Simulation summary

crystal  space group  system  theory  remark  result
a-SiO2 with a free-OH surface coverage of 1.4 groups/nm²  -  etch step (*O)3Si(OH) + HF(g) + HF(g) → (*O)2SiF(OH) + *OH + HF(g) (HF breaking the Si-O back bond, with a second HF as the proton's relay), at the Si atom initially coordinated to four O atoms at 1.62, 1.63, 1.65 and 1.66 Å, breaking the 1.66 Å bond, 1.45 nm² supercell  HSE06-D3(BJ)//r²SCAN+rVV10 with a ωB97M-V cluster correction  not checked against measurements; one patch of a glass that a learned potential made; one site of one small amorphous model; the surface is metastable, as it has a lower form  reaction energy from separated reactants to separated products -2.01 eV; final-state energy relative to the separated reactants (products still adsorbed) -2.46 eV; desorption energy E_des of the volatile product 0.45 eV
low-density non-crystalline InGaZnO4 (mass density 5.53 g/cm³)  -  O atom (bonded to 1 In, 1 Ga and 1 Zn at 1.86 to 2.05 Å), quenched, defect-free, sample ID 3  HSE06 on r²SCAN geometries  such values missed their lab check; a learned potential made the glass  oxygen-17 quadrupolar coupling C_Q 5.09 MHz
gas-phase ion-pair formation e⁻ + SiHMe(OEt) → SiH(OEt)⁺ + CH3⁻ + e⁻  -  -  PBE0-D3(BJ)//ωB97X-D3(BJ)  not checked against measurements  thermochemical threshold at 0 K 10.61 eV
amorphous In-Zn-O with In:Zn = 2:1  -  O atom (bonded to 3 In and 1 Zn; 3.80 Å from the defect) at interstitial H (charge -1; as H on metal; nearest metals In at 1.8 Å, In at 2.1 Å, In at 2.7 Å, Zn at 3.1 Å and Zn at 3.4 Å)  r²SCAN  such values missed their lab check; a learned potential made the glass; usually not the lowest form at this charge  oxygen-17 quadrupolar coupling C_Q -3.88 MHz; electric-field-gradient (EFG) asymmetry η 0.85
ScF3(100) slab at its fivefold-coordinated site  -  reaction Sc* + 3 F* + 2 NH3(g) → Sc vacancy + ScF3(NH3)2(g) at a top Sc atom (originally bonded to 5 F), 1.62 nm² surface cell  r²SCAN+rVV10  not checked against measurements; the vacancy's form may be peculiar to r2SCAN+rVV10  energy of the overall reaction per atom removed 2.82 eV
pristine (0001) facet of Ru  -  ordered monolayer of the thiol C11H24S (R-SH → RS* + ½ H2, R = undecyl), areal density 3.97 nm⁻², 1-molecule supercell  rev-vdW-DF2  this kind of calculation missed its lab check; such tilts were far too large  θ_tilt of the chains (vs surface normal) 47 deg
B2H6 on fluorinated monoclinic ZrO2(-111) with 18.0 F/nm²  -  molecularly adsorbed at 0.75 per nm²  r²SCAN+rVV10  not checked against measurements; the surface is metastable, as it has a lower form  adsorption energy, defined as E(adsorbate/surface) − E(surface) − E(free adsorbate) -0.38 eV
the reaction SiICH2CHCH2* → SiCH2CHCH2* + I* on Si-terminated CoSi2(111)  -  -  r²SCAN+rVV10//rev-vdW-DF2  not checked against measurements  reaction energy with each species adsorbed separately -0.33 eV
Mo(110) with 0.9 F/nm² on the terrace  -  etch step *Mo + *F → MoF(g) (the Mo is an adatom, and takes F from the terrace), 1.12 nm² surface cell  rev-vdW-DF2//r²SCAN+rVV10  not checked against measurements; a higher saddle may lie on the way  ΔE‡ 0.41 eV; reverse barrier from the adsorbed products 0.28 eV
the reaction TaCl5* + Al* → TaCl4* + AlCl* on Al-terminated Al3Ta(110)  -  -  RPBE//rev-vdW-DF2  a lower path, on which other bonds change too, may exist  transition-state energy relative to the separately adsorbed reactants 1.07 eV
alpha-Si3N4  P31c  interstitial Au, with the pure elements as reservoirs  rev-vdW-DF2 with HSE06 band edges  a lower state may be missing; not checked against measurements  formation energy with the Fermi level at midgap 3.85 eV; thermodynamically stable charge state at E_F = E_VBM + E_g/2 1 e
wurtzite-structure AlN containing 16.7 at.% zinc and 16.7 at.% zirconium relative to total cations  -  (0001) epitaxial film, +1% biaxial strain, alloy modeled by one Al32Zn8Zr8N48 SQS  GGA-PBEsol  the same calculation in r2SCAN+rVV10 missed its lab check  kt2 (electromechanical coupling) 17.6 %
a Ga dangling bond (backed by three N) near the interface of Si3N4 on the polar faces of GaN  -  0.6 Å into the GaN from interface 1, the Ga face, (0001), of GaN against Si3N4, total charge 0, reaction: Ga-H + HF → Ga-F + H2  r²SCAN + harmonic transition-state theory  one path at one site in one model; a doubtful saddle; no saddle lies above both ends; only H's modes are counted; no tunnelling; not checked against measurements  reverse H/D kinetic isotope effect at 125 °C 1.4; reverse H/D kinetic isotope effect at 400 °C 1.3
Cl-covered Si(001)-2×1  -  reaction SiH2(g) + Cl* → SiH2Cl* (insertion in a surface bond) at a surface Ge atom next to Ge, 2.36 nm² surface cell  HSE06-D3(BJ)//r²SCAN+rVV10  not checked against measurements; a structure isn't fully relaxed  adsorption energy before reaction (negative if bound) -1.90 eV; E(product) − E(separated reactants) -3.33 eV
Cu_i in amorphous ZrB2  -  geometry-optimized from the largest cavities, site average  RPBE on r²SCAN geometries  not checked against measurements; a learned potential made the glass  E_sol (ref. bulk Cu) 0.17 eV
a single Cu adatom on bare ZrN(100)  -  -  RPBE  the same calculation in r2SCAN+rVV10 missed its lab check on metal adatoms; the program warned about an electronic state  adatom adsorption energy, E_ads = E(slab+atom) − E(slab) − E(atom) -1.837 eV